Relaxed structures from a DFT study of Al on Si's site near the interface of SiO2 on the polar faces of Al0.25Ga0.75N

They can include metastable forms and reference structures, such as a clean host or a free molecule. Learned potentials proposed many of the starting structures, and made any amorphous part.

A periodic cell (Al21Ga59H6N75O73Si32, charge +1), relaxed in r2SCAN:
266
Lattice="11.4786 0 0 -0.4415 11.4701 0 0.8757 -0.6175 24.9292" pbc="T T T"
N 8.485 7.174 0.501
N 2.289 8.839 0.455
N 4.617 11.063 0.592
N 9.393 4.154 0.702
N 3.285 5.719 0.729
N 0.15 6.446 0.715
N 5.414 7.932 0.693
N 6.231 4.894 0.759
N 1.869 0.415 0.878
N 10.364 1.131 0.946
N 7.218 1.903 0.882
N 1.022 3.394 0.863
N 10.744 9.565 0.858
N 7.778 10.323 0.854
N 4.124 2.698 0.961
Ga 10.282 7.713 1.237
Ga 4.085 9.3 1.215
Ga 3.737 0.848 1.307
Ga 11.144 4.702 1.346
Ga 8.021 5.406 1.259
Ga 1.91 7.033 1.27
Ga 7.21 8.515 1.31
Al 1.042 10.066 1.286
Ga 6.785 0.082 1.352
Ga 9.006 2.391 1.419
Ga 2.776 3.977 1.429
Al 5.009 6.176 1.381
Al 9.476 10.855 1.449
Al 0.584 1.655 1.469
Ga 5.901 3.17 1.505
N 10.266 7.727 3.224
N 4.097 9.23 3.225
N 1.09 9.988 3.211
N 6.769 0.091 3.312
N 3.719 0.858 3.291
N 0.615 1.647 3.341
N 11.161 4.696 3.3
N 8.027 5.454 3.256
N 4.996 6.224 3.286
N 1.962 7.018 3.263
N 7.15 8.49 3.267
N 9.436 10.801 3.33
N 8.968 2.408 3.374
N 5.902 3.209 3.422
N 2.798 4.003 3.368
Ga 1.945 0.329 3.876
Ga 10.316 1.126 3.943
Ga 4.111 2.659 3.942
Ga 1.024 3.444 3.947
Ga 9.384 4.218 3.93
Al 6.309 4.982 3.92
Al 3.251 5.755 3.91
Ga 0.157 6.49 3.878
Ga 8.506 7.229 3.894
Al 5.412 7.994 3.868
Al 2.374 8.764 3.882
Ga 10.774 9.505 3.868
Ga 7.652 10.276 3.921
Ga 4.565 11.021 3.914
Ga 7.199 1.876 3.97
N 1.936 0.344 5.833
N 6.314 4.983 5.821
N 3.218 5.765 5.819
N 5.401 8.035 5.788
N 2.394 8.746 5.811
N 10.763 9.52 5.827
N 10.31 1.118 5.908
N 7.183 1.846 5.92
N 4.105 2.661 5.887
N 0.989 3.451 5.887
N 9.434 4.223 5.894
N 0.177 6.46 5.863
N 8.514 7.258 5.854
N 7.619 10.315 5.894
N 4.596 11.01 5.887
Ga 8.96 2.417 6.447
Al 1.919 6.997 6.431
Al 6.755 0.09 6.487
Ga 3.707 0.848 6.467
Ga 0.63 1.633 6.45
Ga 5.884 3.2 6.481
Ga 2.775 3.97 6.459
Al 11.183 4.707 6.458
Ga 8.063 5.481 6.509
Ga 4.995 6.255 6.501
Ga 10.294 7.748 6.467
Ga 7.16 8.509 6.498
Al 4.123 9.262 6.458
Ga 1.051 10.029 6.457
Ga 9.422 10.77 6.454
N 1.92 6.979 8.338
N 6.757 0.112 8.392
N 3.686 0.897 8.418
N 0.645 1.578 8.44
N 8.966 2.398 8.421
N 5.861 3.236 8.443
N 2.797 3.923 8.403
N 11.192 4.67 8.35
N 10.265 7.784 8.42
N 4.152 9.242 8.378
N 1.052 10.098 8.413
N 8.021 5.46 8.467
N 5.042 6.247 8.499
N 7.116 8.489 8.468
N 9.435 10.786 8.45
Ga 10.316 1.126 8.782
Al 4.111 2.684 8.938
Ga 0.117 6.479 8.946
Al 1.984 0.352 9.024
Ga 7.168 1.909 9.017
Ga 9.416 4.217 8.989
Ga 3.254 5.697 9.042
Ga 2.353 8.779 8.973
Ga 7.634 10.28 9.024
Ga 4.554 11.042 9.034
Ga 1.036 3.392 9.065
Al 6.305 4.962 9.13
Ga 8.501 7.257 9.107
Al 5.391 8.01 9.144
Ga 10.797 9.534 9.119
N 4.09 2.743 10.777
N 2.075 0.385 10.904
N 9.432 4.141 10.9
N 0.143 6.471 10.87
N 2.292 8.725 10.908
N 7.651 10.265 10.934
N 7.235 1.924 10.99
N 0.984 3.247 11.02
N 3.17 5.723 11.032
N 4.554 11.02 11.036
N 6.305 4.939 11.092
N 8.511 7.254 11.056
N 5.285 8.068 11.119
N 10.822 9.556 11.09
Al 1.854 6.98 11.216
N 10.29 1.058 11.252
Al 8.942 2.464 11.425
Ga 3.834 1.006 11.489
Ga 11.216 4.654 11.513
Ga 6.79 0.105 11.56
Al 0.701 1.442 11.633
Ga 5.793 3.11 11.599
Ga 2.747 3.893 11.667
Ga 8.133 5.438 11.66
Ga 10.332 7.715 11.747
Ga 7.134 8.509 11.67
Al 3.895 9.342 11.662
Ga 9.367 10.641 11.671
Ga 4.946 6.219 11.797
Ga 1.116 10.182 11.781
O 10.075 1.807 12.67
O 0.658 0.279 13.034
O 5.072 1.962 13.029
O 2.675 9.799 13.132
H 2.799 3.759 13.184
O 11.4 5.121 13.242
O 7.12 0.079 13.319
H 10.467 7.818 13.273
O 8.688 5.141 13.35
O 7.258 8.881 13.452
O 5.032 6.027 13.616
O 9.11 10.745 13.684
Al 10.733 0.569 14.03
Si 7.468 10.355 14.048
Si 10.085 5.111 14.16
Si 5.211 2.271 14.643
O 3.342 7.728 14.567
O 6.409 3.398 14.727
Si 3.036 9.303 14.687
Si 4.195 6.388 14.949
O 4.415 10.091 14.895
O 10.111 3.719 14.985
O 3.749 2.745 15.139
O 3.046 5.273 15.24
O 10.152 6.364 15.205
O 10.923 1.332 15.516
O 5.627 1.032 15.579
O 1.169 3.346 15.601
O 6.917 10.464 15.572
Si 2.71 3.795 15.807
O 1.929 9.532 15.838
Si 11.124 2.879 15.929
O 7.78 5.553 15.877
Si 5.38 10.93 15.882
Si 7.122 4.053 16.045
O 5.096 6.62 16.315
Si 8.991 6.603 16.289
O 8.721 8.215 16.456
O 10.961 9.649 16.623
O 8.122 2.977 16.714
O 5.905 4.271 17.095
Si 1.001 9.385 17.179
Si 9.513 9.353 17.326
O 2.951 3.795 17.382
O 4.873 10.564 17.359
O 10.627 3.115 17.467
Si 5.602 5.769 17.642
O 8.629 10.691 17.585
O 9.488 6.152 17.758
O 1.09 7.926 17.922
Si 9.097 2.951 18.022
O 1.46 10.532 18.245
O 6.938 6.247 18.477
Si 3.137 4.615 18.742
O 4.389 5.65 18.69
O 8.969 1.552 18.798
O 9.912 8.882 18.827
Si 5.393 -0.453 18.916
Si 8.506 0.018 18.909
Si 8.442 5.741 18.928
O 8.593 4.125 19.038
O 1.838 5.542 19
O 6.928 -0.045 19.117
O 4.504 0.89 19.133
Si 1.395 7.067 19.296
Si 1.704 -0.369 19.769
O 3.425 3.437 19.796
O 4.488 9.729 19.807
O 2.103 1.188 19.956
O 2.615 7.83 20.029
Si 3.591 1.858 20.082
Si 9.969 9.816 20.168
O 8.673 10.761 20.224
O 11.212 10.838 20.187
O 8.915 6.451 20.294
O 11.585 6.89 20.286
Si 3.294 9.12 20.731
O 2.184 10.294 20.822
Si 10.187 7.106 21.063
O 10.02 8.7 21.314
O 4.326 1.897 21.517
O 5.793 -0.249 22.081
O 3.651 8.673 22.259
Si 5.244 1.161 22.6
O 10.106 6.452 22.577
O 5.344 4.182 23.243
O 1.553 7.313 23.246
O 6.155 8.638 23.164
O 11.48 4.268 23.302
O 6.441 1.934 23.386
O 10.187 1.909 23.401
O 8.777 4.105 23.398
O 2.747 4.702 23.352
O 7.397 6.252 23.404
O 1.545 0.886 23.511
O 4.677 6.609 23.546
Ga 6.019 10.377 23.521
O 8.206 -0.561 23.578
O 8.739 8.326 23.581
Si 2.694 8.383 23.556
O 10.342 10.345 23.627
O 4.132 0.641 23.746
Ga 7.014 3.716 23.733
Ga 1.184 5.573 23.683
Si 8.955 6.738 23.685
O 1.991 9.863 23.684
Si 10.204 3.456 23.809
Si 6.148 7.236 23.841
Ga 11.279 0.59 23.887
Si 4.199 5.076 23.853
Si 2.712 -0.055 24.042
Si 8.867 9.855 24.006
H 8.062 1.26 24.785
H 1.924 2.762 24.766
H 11.561 9.043 24.766
H 5.096 2.126 24.876

A periodic cell (Al21Ga59H6N75O73Si32, charge -1), relaxed in r2SCAN:
266
Lattice="11.4786 0 0 -0.4415 11.4701 0 0.8757 -0.6175 24.9292" pbc="T T T"
N 2.269 8.831 0.426
N 8.464 7.171 0.483
N 4.589 11.049 0.567
N 9.37 4.149 0.661
N 6.212 4.886 0.729
N 3.266 5.71 0.699
N 0.129 6.438 0.676
N 5.394 7.919 0.666
N 1.841 0.404 0.847
N 7.19 1.894 0.846
N 1.002 3.387 0.825
N 10.722 9.552 0.818
N 7.749 10.31 0.815
N 10.34 1.126 0.907
N 4.1 2.691 0.94
Ga 8 5.398 1.245
Ga 1.888 7.021 1.249
Ga 10.262 7.702 1.218
Ga 4.063 9.286 1.204
Ga 6.759 0.074 1.331
Ga 3.709 0.84 1.291
Ga 11.122 4.692 1.318
Ga 7.185 8.504 1.296
Al 1.018 10.055 1.263
Al 0.559 1.649 1.439
Ga 8.977 2.385 1.385
Ga 2.753 3.97 1.413
Al 4.988 6.164 1.365
Al 9.451 10.844 1.409
Ga 5.878 3.161 1.486
N 7.996 5.439 3.226
N 1.937 7.003 3.231
N 10.238 7.708 3.188
N 7.118 8.473 3.238
N 4.069 9.216 3.2
N 1.066 9.973 3.172
N 6.734 0.081 3.275
N 3.692 0.849 3.262
N 0.59 1.64 3.297
N 8.934 2.4 3.322
N 2.773 3.994 3.341
N 11.133 4.685 3.258
N 4.969 6.209 3.264
N 9.404 10.784 3.277
N 5.873 3.2 3.393
Ga 10.744 9.49 3.835
Ga 1.914 0.319 3.854
Ga 10.283 1.115 3.9
Ga 7.171 1.866 3.95
Ga 4.086 2.65 3.935
Ga 0.996 3.434 3.926
Ga 9.357 4.202 3.909
Al 6.28 4.967 3.916
Al 3.223 5.742 3.904
Ga 0.13 6.473 3.865
Ga 8.477 7.213 3.878
Al 5.382 7.978 3.86
Al 2.343 8.75 3.865
Ga 7.617 10.264 3.893
Ga 4.535 11.011 3.905
N 1.899 0.329 5.789
N 10.27 1.1 5.823
N 0.96 3.445 5.847
N 9.406 4.208 5.85
N 6.281 4.962 5.808
N 3.187 5.752 5.805
N 0.151 6.442 5.832
N 8.477 7.234 5.822
N 5.362 8.014 5.767
N 2.36 8.728 5.781
N 10.731 9.493 5.77
N 7.565 10.295 5.837
N 7.148 1.829 5.878
N 4.077 2.65 5.87
N 4.555 10.995 5.867
Ga 0.572 1.621 6.421
Ga 8.938 2.39 6.434
Al 11.149 4.688 6.445
Al 1.887 6.985 6.431
Ga 10.259 7.727 6.441
Al 4.084 9.242 6.45
Ga 1.01 10.016 6.428
Ga 9.379 10.757 6.397
Al 6.723 0.081 6.47
Ga 3.659 0.838 6.459
Ga 5.863 3.174 6.496
Ga 2.739 3.954 6.462
Ga 8.039 5.452 6.508
Ga 4.965 6.233 6.51
Ga 7.127 8.492 6.482
N 0.595 1.581 8.337
N 8.942 2.375 8.344
N 11.155 4.654 8.323
N 1.886 6.976 8.333
N 9.367 10.724 8.308
N 6.718 0.107 8.361
N 3.63 0.889 8.403
N 2.772 3.914 8.398
N 10.223 7.737 8.374
N 7.072 8.455 8.437
N 4.102 9.218 8.361
N 0.997 10.085 8.371
N 5.842 3.207 8.451
N 7.994 5.422 8.451
N 5.01 6.225 8.499
Ga 10.27 1.051 8.884
Al 4.088 2.676 8.945
Ga 0.076 6.451 8.945
Al 1.883 0.368 8.969
Ga 0.986 3.358 9.047
Ga 9.388 4.152 9.006
Ga 2.295 8.787 8.99
Ga 10.707 9.514 9.035
Ga 7.6 10.259 8.979
Ga 4.517 11.028 8.997
Ga 7.203 1.893 9.056
Al 6.285 4.937 9.144
Ga 3.214 5.688 9.06
Ga 8.463 7.217 9.094
Al 5.355 7.997 9.147
N 10.251 0.994 10.742
N 1.903 0.44 10.842
N 4.084 2.717 10.795
N 9.421 4.093 10.91
N 11.582 6.475 10.858
N 2.21 8.77 10.942
N 7.584 10.249 10.885
N 7.313 1.9 11.028
N 0.952 3.27 10.988
N 8.472 7.206 11.034
N 10.696 9.527 10.982
N 4.474 11.022 10.972
N 6.29 4.921 11.1
N 3.134 5.734 11.05
N 5.255 8.067 11.113
Al 1.803 6.997 11.234
Ga 3.671 0.953 11.299
Ga 6.728 0.103 11.516
Al 9.171 2.328 11.53
Ga 11.185 4.652 11.532
Ga 9.327 10.772 11.508
Al 0.376 1.502 11.638
Ga 5.835 3.067 11.613
Ga 2.704 3.865 11.667
Ga 8.146 5.375 11.683
Ga 10.271 7.731 11.707
Ga 7.131 8.499 11.654
Al 3.859 9.351 11.694
Ga 0.904 10.248 11.653
Ga 4.934 6.213 11.797
O 0.496 0.154 12.93
O 10.301 2.155 12.913
O 5.245 2.096 13.102
H 2.786 3.741 13.188
H 10.464 7.857 13.225
O 2.916 9.68 13.219
O 6.801 -0.199 13.277
O 11.441 5.162 13.254
O 8.746 5.17 13.39
O 7.413 8.808 13.438
O 8.968 10.963 13.544
O 5.056 6.107 13.628
Al 10.644 0.759 13.962
Si 7.454 10.325 13.969
Si 10.146 5.166 14.2
Si 5.355 2.318 14.697
Si 3.138 9.288 14.793
O 6.519 3.467 14.872
O 3.414 7.713 14.875
Si 4.289 6.365 15.021
O 3.871 2.706 15.22
O 10.233 3.896 15.198
O 10.18 6.483 15.195
O 4.454 10.099 15.17
O 3.156 5.226 15.27
O 10.971 1.355 15.532
O 7.048 10.467 15.54
O 5.808 1.07 15.616
O 1.284 3.301 15.668
Si 2.821 3.757 15.847
O 1.904 9.568 15.825
Si 5.546 10.975 15.943
Si 11.217 2.883 15.979
O 7.894 5.542 16.006
Si 7.263 4.035 16.187
Si 9.078 6.642 16.344
O 5.247 6.51 16.366
O 8.732 8.236 16.564
O 10.942 9.716 16.708
O 8.271 2.939 16.818
Si 1.008 9.434 17.173
O 6.086 4.216 17.297
O 3.085 3.803 17.426
Si 9.504 9.394 17.415
O 5.213 10.675 17.485
O 10.784 3.053 17.561
Si 5.739 5.737 17.732
O 8.581 10.698 17.744
O 9.624 6.196 17.807
O 1.1 7.978 17.939
Si 9.259 2.938 18.115
O 1.512 10.571 18.242
O 7.062 6.261 18.567
Si 3.231 4.655 18.764
O 4.503 5.666 18.766
O 9.942 8.904 18.906
Si 5.524 -0.365 19.024
O 9.109 1.57 18.951
O 1.935 5.601 18.963
Si 8.581 5.762 18.97
Si 8.57 0.062 19.088
O 8.765 4.151 19.098
O 4.558 0.939 19.161
Si 1.461 7.11 19.285
O 7.008 0.102 19.42
Si 1.764 -0.325 19.756
O 4.566 9.78 19.839
O 2.141 1.238 19.937
O 3.458 3.492 19.854
O 2.678 7.893 20.005
Si 3.625 1.906 20.091
Si 10.059 9.832 20.239
O 11.281 10.877 20.201
O 9.024 6.483 20.344
O 11.689 6.873 20.318
O 8.761 10.765 20.374
Si 3.352 9.171 20.731
O 2.254 10.356 20.817
Si 10.303 7.118 21.106
O 10.196 8.71 21.375
O 4.332 1.919 21.54
O 5.76 -0.258 22.092
O 3.666 8.693 22.262
Si 5.234 1.158 22.611
O 10.172 6.457 22.62
O 6.162 8.622 23.136
O 5.335 4.17 23.219
O 1.562 7.301 23.202
O 11.482 4.238 23.267
O 2.738 4.699 23.317
O 6.439 1.925 23.385
O 10.166 1.904 23.358
O 8.766 4.099 23.35
O 7.403 6.247 23.379
O 8.177 -0.571 23.545
O 1.525 0.874 23.471
O 4.677 6.594 23.51
O 8.737 8.323 23.529
Si 2.685 8.382 23.536
Ga 5.993 10.354 23.52
O 1.966 9.856 23.649
O 10.314 10.35 23.602
O 4.107 0.644 23.74
Ga 7.007 3.714 23.718
Ga 1.168 5.565 23.653
Si 8.961 6.74 23.672
Si 10.19 3.449 23.774
Si 4.188 5.066 23.826
Si 6.145 7.222 23.818
Ga 11.258 0.591 23.86
Si 2.688 -0.063 24.017
Si 8.841 9.849 23.974
H 8.021 1.251 24.75
H 1.909 2.76 24.729
H 11.544 9.025 24.726
H 5.069 2.124 24.857

A periodic cell (Al21Ga59H6N75O73Si32, charge -1), relaxed in r2SCAN:
266
Lattice="11.4786 0 0 -0.4415 11.4701 0 0.8757 -0.6175 24.9292" pbc="T T T"
N 2.289 8.831 0.429
N 8.485 7.168 0.478
N 4.613 11.052 0.572
N 9.393 4.147 0.668
N 6.232 4.884 0.732
N 3.285 5.708 0.705
N 0.15 6.437 0.686
N 5.413 7.92 0.671
N 1.867 0.405 0.849
N 1.024 3.384 0.832
N 10.744 9.553 0.827
N 7.774 10.314 0.825
N 10.364 1.124 0.913
N 7.215 1.893 0.852
N 4.123 2.687 0.939
Ga 8.021 5.397 1.246
Ga 10.283 7.702 1.224
Ga 4.084 9.288 1.206
Ga 6.782 0.074 1.339
Ga 3.733 0.838 1.299
Ga 11.144 4.69 1.327
Ga 1.909 7.022 1.256
Ga 7.209 8.504 1.298
Al 1.041 10.056 1.27
Al 0.583 1.647 1.447
Ga 9.003 2.383 1.395
Ga 2.776 3.965 1.416
Al 5.01 6.163 1.367
Al 9.475 10.844 1.421
Ga 5.9 3.159 1.488
N 8.025 5.439 3.229
N 1.962 7.002 3.239
N 10.264 7.709 3.197
N 7.149 8.473 3.243
N 4.097 9.214 3.205
N 1.092 9.972 3.182
N 6.765 0.077 3.285
N 3.717 0.844 3.269
N 0.617 1.635 3.306
N 8.964 2.395 3.333
N 2.798 3.989 3.345
N 11.16 4.68 3.268
N 4.997 6.207 3.265
N 9.435 10.784 3.29
N 5.9 3.196 3.396
Ga 1.94 0.317 3.868
Ga 10.314 1.112 3.919
Ga 4.112 2.645 3.937
Ga 1.021 3.426 3.938
Ga 9.383 4.199 3.918
Al 6.31 4.965 3.914
Al 3.252 5.738 3.902
Ga 0.153 6.471 3.87
Ga 8.505 7.212 3.887
Al 5.414 7.977 3.859
Al 2.371 8.749 3.871
Ga 10.771 9.491 3.852
Ga 7.652 10.263 3.907
Ga 4.564 11.01 3.908
Ga 7.2 1.863 3.959
N 1.928 0.326 5.806
N 10.307 1.098 5.845
N 6.316 4.96 5.805
N 3.221 5.744 5.801
N 0.176 6.438 5.838
N 8.514 7.234 5.835
N 5.403 8.013 5.767
N 2.393 8.724 5.79
N 10.763 9.498 5.791
N 7.18 1.825 5.888
N 4.105 2.641 5.87
N 0.985 3.434 5.863
N 9.434 4.203 5.858
N 7.613 10.295 5.855
N 4.59 10.993 5.869
Al 1.917 6.972 6.421
Al 4.126 9.24 6.444
Ga 1.043 10.014 6.445
Ga 9.421 10.765 6.442
Al 6.759 0.072 6.478
Ga 3.692 0.83 6.466
Ga 0.603 1.611 6.462
Ga 8.972 2.384 6.452
Ga 5.89 3.174 6.488
Ga 2.77 3.947 6.457
Al 11.175 4.683 6.453
Ga 8.071 5.45 6.514
Ga 5 6.232 6.502
Ga 10.294 7.732 6.459
Ga 7.166 8.495 6.495
N 11.178 4.648 8.332
N 1.919 6.948 8.317
N 6.758 0.087 8.367
N 3.669 0.875 8.411
N 0.638 1.561 8.391
N 8.969 2.369 8.361
N 5.859 3.211 8.436
N 2.801 3.902 8.39
N 10.268 7.755 8.399
N 4.158 9.213 8.351
N 1.05 10.072 8.396
N 9.428 10.746 8.365
N 8.027 5.426 8.458
N 5.049 6.225 8.49
N 7.121 8.465 8.452
Al 4.112 2.663 8.941
Ga 0.107 6.445 8.948
Ga 2.358 8.749 8.935
Al 1.944 0.346 9.011
Ga 10.297 1.076 8.977
Ga 7.207 1.888 9.031
Ga 1.019 3.363 9.049
Ga 9.409 4.145 9.024
Ga 3.259 5.671 9.04
Ga 7.66 10.265 9.021
Ga 4.558 11.023 9.01
Al 6.316 4.933 9.138
Ga 8.505 7.222 9.102
Al 5.405 7.992 9.142
Ga 10.761 9.528 9.092
N 4.088 2.709 10.782
N 1.995 0.362 10.919
N 10.289 1.088 10.856
N 9.426 4.086 10.926
N 0.14 6.461 10.866
N 2.323 8.683 10.868
N 7.693 10.265 10.927
N 7.255 1.89 10.968
N 0.987 3.267 10.993
N 3.187 5.705 11.024
N 8.522 7.219 11.035
N 4.524 11.002 10.987
N 6.315 4.915 11.095
N 5.312 8.059 11.112
N 10.804 9.559 11.069
Al 1.856 6.942 11.2
Ga 3.772 0.962 11.418
Ga 6.792 0.091 11.522
Ga 11.189 4.635 11.533
Al 0.535 1.465 11.568
Al 9.037 2.338 11.589
Ga 5.832 3.061 11.593
Al 3.92 9.324 11.648
Ga 1.126 10.082 11.62
Ga 2.737 3.864 11.665
Ga 8.168 5.386 11.68
Ga 10.316 7.729 11.733
Ga 7.191 8.512 11.666
Ga 9.433 10.829 11.652
Ga 4.971 6.202 11.791
O 11.804 0.628 13.071
O 5.15 2.032 13.061
O 2.686 9.746 13.109
O 9.357 2.125 13.238
H 2.808 3.774 13.185
H 10.511 7.833 13.249
O 6.83 -0.196 13.281
O 11.424 5.122 13.262
O 8.735 5.271 13.39
O 7.359 8.777 13.464
O 5.019 6.054 13.621
O 8.995 10.857 13.647
Al 10.361 0.962 14.031
Si 7.441 10.294 13.999
Si 10.125 5.206 14.204
Si 5.277 2.319 14.661
O 3.357 7.747 14.65
Si 3.015 9.316 14.689
O 6.441 3.468 14.803
Si 4.205 6.394 14.969
O 4.343 10.157 14.958
O 3.8 2.756 15.168
O 10.2 3.983 15.246
O 10.158 6.536 15.187
O 3.059 5.277 15.265
O 6.921 10.424 15.547
O 5.71 1.072 15.59
O 10.816 1.437 15.626
O 1.216 3.328 15.717
Si 2.753 3.791 15.836
O 1.87 9.543 15.811
O 7.814 5.601 15.928
Si 5.413 10.96 15.859
Si 11.139 2.945 16.045
Si 7.186 4.088 16.103
O 5.117 6.607 16.338
Si 9.014 6.675 16.299
O 8.678 8.271 16.519
O 10.922 9.701 16.669
O 8.187 3.015 16.78
O 5.99 4.294 17.19
Si 0.971 9.421 17.163
O 3.067 3.816 17.406
Si 9.474 9.416 17.36
O 4.961 10.616 17.37
O 10.689 3.151 17.622
Si 5.644 5.797 17.676
O 8.59 10.75 17.653
O 9.524 6.211 17.77
O 1.07 7.961 17.916
Si 9.142 2.999 18.101
O 1.469 10.554 18.237
O 6.967 6.322 18.51
O 4.437 5.686 18.743
Si 3.183 4.653 18.754
Si 5.413 -0.404 18.916
O 8.965 1.612 18.903
Si 8.473 5.806 18.936
O 9.884 8.929 18.86
Si 8.503 0.077 18.986
O 1.872 5.579 18.967
O 4.503 0.933 19.109
O 8.617 4.194 19.091
O 6.927 0.016 19.225
Si 1.404 7.096 19.27
Si 1.711 -0.338 19.752
O 3.421 3.48 19.835
O 4.484 9.773 19.795
O 2.112 1.219 19.947
O 2.623 7.865 20.003
Si 3.597 1.893 20.07
Si 9.981 9.859 20.192
O 11.218 10.89 20.178
O 8.934 6.525 20.307
O 11.612 6.898 20.282
O 8.685 10.801 20.291
Si 3.296 9.152 20.712
O 2.181 10.321 20.816
Si 10.224 7.144 21.066
O 10.096 8.738 21.334
O 4.341 1.901 21.502
O 5.785 -0.262 22.077
O 3.655 8.682 22.236
Si 5.246 1.155 22.586
O 10.132 6.468 22.574
O 6.155 8.628 23.145
O 5.346 4.173 23.222
O 1.565 7.305 23.215
O 11.482 4.263 23.268
O 2.75 4.697 23.326
O 6.447 1.927 23.364
O 10.193 1.907 23.363
O 8.778 4.097 23.361
O 7.404 6.247 23.381
O 1.544 0.875 23.478
O 4.682 6.598 23.519
O 8.734 8.324 23.548
Si 2.699 8.38 23.533
Ga 6.012 10.365 23.516
O 8.198 -0.569 23.55
O 10.333 10.345 23.605
O 4.125 0.645 23.724
Ga 7.018 3.709 23.716
Ga 1.185 5.568 23.662
Si 8.961 6.74 23.667
O 1.99 9.857 23.655
Si 10.205 3.452 23.78
Si 4.2 5.067 23.833
Si 6.151 7.226 23.824
Ga 11.278 0.587 23.865
Si 2.71 -0.062 24.019
Si 8.86 9.851 23.984
H 1.929 2.756 24.736
H 11.566 9.026 24.735
H 8.052 1.247 24.755
H 5.09 2.114 24.855
